First-principles data

Crystal; Symmetry; System; measured; Theory; Remark; Workfunction [eV]
cubic Cr; Im-3m, #229; (110) slab, 8.0 Å film; Cr (α, bcc, Im-3m): work function 4.5 eV; GGA-PBE; doubtful; 3.92